At the DFT-PBE level, the Na-Zn-Al-Sn compound Na₆ZnAlSn (C2/m) (2/2 superlattice) shows a density of states within about 0.4 eV of the Fermi level of 0.354 states/eV per atom. At the r²SCAN+rVV10 level, Hf₂N (dihafnium nitride) (P4₂/mnm) shows a density of states within about 0.4 eV of the Fermi level of 0.373 states/eV per atom. According to DFT-PBEsol, magnesium cadmium mercury telluride (MgCdHg₂Te₄) (Pm) (1/1 superlattice) has a mean distance from Cd to its 4 nearest neighbours of 2.818 Å and a mean distance from Mg to its 4 nearest neighbours of 2.792 Å. According to PET-OMAD-S (machine-learned potential), Ga₂Al₂P₂AsSb (Cm) (4/4 superlattice) has a formation energy of -0.3 eV per atom.